When the reaction Si-O + H2S → Si-SH + H-O of one molecule with one Si-O bond in SiO2 (amorphous, Si:OH = 6:1, model formula Si36O75H6) (mean over 3 typical bonds) is calculated with r²SCAN+rVV10 (remark: this method missed its lab check on reaction energies; the glass is a bond-switching model; at some sites the attacked bond doesn't fully break), the reaction energy ΔE referenced to the isolated molecule and the bare glass, negative if favorable is 1.50 eV.

We ran RPBE//rev-vdW-DF2 on the reaction Al(C2H5)3I(a) + Cu(a) → Al(C2H5)2I(a) + Cu(C2H5)(a) on Al/Cu-terminated (001) η2-CuAl (axis setting b < c < a) (remark: this method puts whole depositions too far uphill) and found that its surface reaction energy ΔE, each adsorbate in its own cell is -0.62 eV.

We ran r²SCAN+rVV10//rev-vdW-DF2 on the reaction Hf(MeCp)2(NH)* → Hf(MeCp)2* + NH* on Hf/N-terminated HfN(100) (remark: this method puts whole depositions too far uphill; an adsorbate's ring lies on the surface, and has nearly left its metal) and found that its surface reaction energy ΔE, each adsorbate in its own cell is 1.70 eV.

When the reaction Zr-O + NH3 → Zr-NH2 + H-O of one molecule with one Zr-O bond in non-crystalline ZrSiO4 (mean over 3 typical bonds) is calculated with r²SCAN on r²SCAN+rVV10 geometries (remark: the same calculation in r2SCAN+rVV10 missed its lab check on reaction energies; a learned potential made the glass; the search is unsure in glasses with a metal; at some sites the attacked bond doesn't fully break; at some sites it includes a lasting rearrangement of the glass), the reaction energy ΔE referenced to the isolated molecule and the bare glass, negative if favorable is 1.20 eV.

We ran rev-vdW-DF2 on the reaction Rh(acac)(cod)* + O* → Rh(cod)* + CH3C(O)2CHC(CH3)O* on Rh(100) (acac: acetylacetonate, cod: 1,5-cyclooctadiene) (remark: this method puts whole depositions too far uphill) and found that its surface reaction energy ΔE, each adsorbate in its own cell is 0.29 eV.

We ran optB88-vdW//rev-vdW-DF2 on Cl abstraction from adsorbed SiCl3N(C(CH3)(NCH(CH3)2))(CH(CH3)2) to give adsorbed SiCl2N(C(CH3)(NCH(CH3)2))(CH(CH3)2) and adsorbed Cl on the Ni/Si-terminated NiSi(010) surface (axes b < a < c) (remark: not checked against measurements; a lower, chelated state may have been missed) and found that its surface reaction energy ΔE, each adsorbate in its own cell is -1.33 eV.

When the etch step ClF3(g) → ClF (on 1 O) + 2 F (each on 1 W) (ClF3 breaking its Cl-F bond) on bare monoclinic WO3(001) (1.08 nm² cell) is calculated with r²SCAN+rVV10 (remark: not checked against measurements), the energy of the product relative to the separated reactants is -1.93 eV.

When the reaction NH3* → NH2* + H* on Ru(10-15) precovered with 0.6 cymene per nm² (1.69 nm² cell, cymene: p-cymene) is calculated with optB88-vdW//rev-vdW-DF2 (remark: not checked against measurements; the search may have missed a lower arrangement of the layer), the surface reaction energy ΔE, each adsorbate in its own cell is -0.71 eV.

We ran RPBE//rev-vdW-DF2 on the reaction CH2CHCHC* → CHCHCHC* + H* on Co(0001) (remark: not checked against measurements) and found that its surface reaction energy ΔE, each adsorbate in its own cell is -0.02 eV.

When the reaction cyclo[CCCHCHCH]* → CCHCHCHC* on Al-terminated D023-ZrAl3(110) is calculated with rev-vdW-DF2 (remark: not checked against measurements), the surface reaction energy ΔE, each adsorbate in its own cell is 0.64 eV.

We ran rev-vdW-DF2//r²SCAN+rVV10 on the reaction BH3(g) + Cl* → BH2* + HCl(g) (exchange with a surface group; the two bonds swap partners) at a surface Ge atom next to Ge on Cl-covered Si(001)-2×1 (2.36 nm² cell) (remark: not checked against measurements) and found that its energy of the separated products relative to the separated reactants is 0.38 eV.

We ran r²SCAN+rVV10//rev-vdW-DF2 on the reaction Ir(hfac)(CO)2* + O* → Ir(hfac)(CO)* + CO2* on Ir(211) (hfac: hexafluoroacetylacetonate) (remark: this method puts whole depositions too far uphill) and found that its surface reaction energy ΔE, each adsorbate in its own cell is 0.53 eV.

We ran RPBE//r²SCAN+rVV10 on the etch step (*Si)(*SiH)2SiI + I2(g) → (*SiH)2SiI2 + *SiI (I2 breaking the Si-Si back bond) on Si(110), with one H on each top Si atom (1.25 nm² cell) (remark: not checked against measurements) and found that its relative energy of the product at the best site found (separated reactants as zero) is 0.95 eV.

We ran RPBE//r²SCAN+rVV10 on the reaction O-H* + O-VOCl2* → (O)2VOCl* + HCl (later ligand exchange; following O-H* + VOCl3 → O-VOCl2* + HCl; the grafted V is bonded to one O of the surface) on amorphous SiO2 with 4.1 OH/nm² (1.45 nm² cell) (remark: not checked against measurements; one patch of a glass that a learned potential made) and found that its reaction energy to the separated products is 0.43 eV, its reaction energy to the adsorbed products, before desorption is 0.39 eV and its desorption energy of the gaseous product is 0.05 eV.

We ran rev-vdW-DF2//r²SCAN+rVV10 on the etch step *Mo + *OH + HCl(g) → *Mo-Cl + H2O(g) (HCl turning OH into H2O; once the site has reacted with 1 HCl) on 0.5 ML O-covered Mo(110), a (2×1) structure with O in threefold hollows (1.12 nm² cell) (remark: not checked against measurements; other bonds change too) and found that its reaction energy from the separated reactants to the separated products, at the best site found is -0.47 eV.

When H2* dissociation to 2 H* on Al3Ta(110) (Al-terminated, 2.9 I/nm² precoverage) (1.4 nm² cell) is calculated with optB88-vdW//rev-vdW-DF2 (remark: not checked against measurements), the surface reaction energy ΔE, each adsorbate in its own cell is -0.43 eV.

When the reaction Zr-O + HBr → Zr-Br + H-O of one molecule with one Zr-O bond in non-crystalline Zr2Al2O7 (lowest found in a search over such bonds) is calculated with r²SCAN on r²SCAN+rVV10 geometries (remark: the same calculation in r2SCAN+rVV10 missed its lab check on reaction energies; a learned potential made the glass; the search is unsure in glasses with a metal; the attacked bond doesn't fully break), the reaction energy ΔE referenced to the isolated molecule and the bare glass, negative if favorable is 0.22 eV.

When the reaction O-H* + SiH3(NiPr2) → O-SiH3* + HNiPr2 (first ligand exchange) on hydroxylated rutile SnO2(110) with 4.7 terminal OH and 4.7 μ-OH per nm² (1.29 nm² cell) is calculated with rev-vdW-DF2//r²SCAN+rVV10 (remark: not checked against measurements; other bonds change too; sensitive to the slab's thickness; the by-product is still bonded), the energy change from separated reactants to products still adsorbed on the surface is -0.51 eV and the desorption energy of the gaseous product is -0.10 eV.

We ran optB88-vdW//rev-vdW-DF2 on bond cleavage in adsorbed CH3CH2CH2 yielding CH3CH2CH* + H* on the Mo/Si termination of tetragonal MoSi2(110) (remark: not checked against measurements) and found that its surface reaction energy ΔE, each adsorbate in its own cell is 0.05 eV.

When the etch step (*Ge)2(*GeH)GeH + F2(g) → (*Ge)2(*GeH)GeF + HF(g) (F2 replacing H) on H/Ge(100)-(2×1) with H-Ge-Ge-H dimers (1.28 nm² cell) is calculated with r²SCAN+rVV10 (remark: not checked against measurements; the molecule's second half may instead land elsewhere or escape), the relative energy of the adsorbed product state (separated reactants = 0) is -6.23 eV and the desorption energy of the gas-phase product is 0.21 eV.

When dissociation of adsorbed AlH3 into AlH2* and H* on Al-terminated NiAl(100) is calculated with rev-vdW-DF2 (remark: this method puts whole depositions too far uphill), the surface reaction energy ΔE, each adsorbate in its own cell is -0.01 eV.

We ran RPBE//rev-vdW-DF2 on the reaction CH3C(CH)O* + O* → CH3C(C)O* + OH* on Pt(111) (remark: not checked against measurements) and found that its surface reaction energy ΔE, each adsorbate in its own cell is -0.35 eV.

When the reaction Al(EtCp)Cl* → Al(EtCp)* + Cl* on Al-terminated Ni2Al3(10-11) is calculated with RPBE//rev-vdW-DF2 (remark: this method puts whole depositions too far uphill), the surface reaction energy ΔE, each adsorbate in its own cell is -0.76 eV.

We ran rev-vdW-DF2 on the elementary step CH3CH* → CH3* + CH* over Al/Cu-terminated CuAl2(101) (θ phase) (remark: not checked against measurements) and found that its surface reaction energy ΔE, each adsorbate in its own cell is 0.16 eV.